DFT results

When a tantalum–yttrium defect pair (Ta_Hf–Y_Hf) in ordered Hf0.5Zr0.5O2 (No. 7) (polar orthorhombic phase, Hf and Zr in alternate (001) planes, charge +1, spin 1/2, about C1 symmetry, nucleus: Y with 7 O at 2.15 to 2.42 Å, part of the defect, 4.64 Å from the atom with the most spin) is calculated with r²SCAN on HSE06 geometries (remark: a lower, rearranged state exists; the isotropic part lacks core polarization), the isotropic hyperfine constant a of yttrium-89 is -2.54 MHz and the Y-89 axial HFCC b (A∥ = a_iso + 2b) is -1.74 MHz.
We ran DD-r²SCAN on a nickel interstitial in m-HfO2 (net spin 1 μB at charge -1 and 0 μB at charge -2) (remark: one charge is never the lowest (negative U); a lower electronic state was found; one vibration describes it poorly; such values missed their lab check) and found that its Huang–Rhys factor in charge state -1, starting from the geometry of charge state -2 is 58, its effective vibrational quantum ħΩ at charge -1 along the generalized coordinate Q between charge states -1 and -2 is 29 meV, its Huang–Rhys factor in charge state -2, starting from the geometry of charge state -1 is 54 and its effective vibrational quantum ħΩ at charge -2 along the generalized coordinate Q between charge states -1 and -2 is 23 meV.
We ran TASK on O_i near the amorphous SiO2/amorphous InGaZnO4 interface, model 2 (6.3 Å into the amorphous InGaZnO4 from interface 2, bonded to 1 Ga + 1 In + 1 Zn at charge +2, bonded to 1 Ga + 1 In + 1 Zn at charge -2) (remark: one site in one model; the glass itself may hold the carrier; the defect moves or rebonds away from this site; the same calculation in HSE06 missed its lab check) and found that its thermodynamic transition level ε(+1/0) relative to the valence band maximum of amorphous InGaZnO4 is 0.10 eV.
We ran RPBE on HfOsP (No. 189) (remark: not checked against measurements; the phonons aren't converged; the lattice has imaginary phonons at 295 K in one or more functionals) and found that its (ρ₀λ)_a, constant mean free path is 33.6 ×10⁻¹⁶ Ω m², its product of bulk resistivity and electron mean free path for current along c, with constant mean free path is 7.81 ×10⁻¹⁶ Ω m² and its (ρ₀λ)_avg, average over transport directions, constant mean free path is 16.0 ×10⁻¹⁶ Ω m².
We ran r2SCAN on an O atom (bonded to 3 Ga; 2.96 Å from the defect) at interstitial H (charge +1; as a hydroxyl; nearest metals Ga at 2.4 Å, In at 2.7 Å, Ga at 3.0 Å, Zn at 3.1 Å and Ga at 3.4 Å) in a-In–Ga–Zn–O with cation ratio In:Ga:Zn = 1:4:1 (remark: such values missed their lab check; a learned potential made the glass) and found that its ¹⁷O quadrupole coupling constant (C_Q) is 4.33 MHz and its asymmetry parameter η of the electric field gradient tensor is 0.54.
When an In atom (bonded to 5 O; to 6 O without the defect; 2.35 Å from the defect) at an O vacancy holding one H (charge -1; as H on metal; the missing O was bonded to 3 In and 1 Ga; nearest metals Ga at 2.0 Å, In at 2.3 Å, In at 2.3 Å, In at 2.4 Å and Ga at 2.8 Å) in amorphous In-Ga-Zn oxide (In:Ga:Zn = 2:3:1) is calculated with r2SCAN (remark: such values missed their lab check, which had only other elements; a learned potential made the glass; it may ionize in a larger cell; metals trap two of the electrons, and in HSE06 such forms are almost never as stable as charge +1; includes a lasting rearrangement of the glass), the ¹¹⁵In quadrupolar coupling constant C_Q is -321 MHz and the asymmetry parameter η of the electric field gradient tensor is 0.78.
We ran RPBE//r²SCAN+rVV10 on the etch step *TiI3 + *I → TiI4(g) (the Ti is an adatom, and takes I from the terrace) on Ti(0001) with 3.4 I/nm² on the terrace (1.19 nm² cell) (remark: not checked against measurements; a higher saddle may lie on the way; its electronic state is in doubt; other bonds change too; r2SCAN+rVV10's magnetism here may be an artefact; the reference surface isn't in its lowest form) and found that its reverse barrier from the adsorbed products is 0.08 eV.
We ran harmonic transition-state theory on r²SCAN+rVV10//rev-vdW-DF2 on the elementary step CHCHCHCHCCHCH* + * → CHCHCCHCH* + C2H2* on Rh(100) (remark: the same calculation in rev-vdW-DF2 missed its lab check on barriers) and found that its decadic logarithm of the forward rate coefficient in s⁻¹ at 200 °C is 4.4, its decadic logarithm of the forward rate coefficient in s⁻¹ at 300 °C is 6.0, its decadic logarithm of the forward rate coefficient in s⁻¹ at 400 °C is 7.2 and its 300 °C reverse rate constant per site at unit coverages, log10(k/s⁻¹) is 0.2.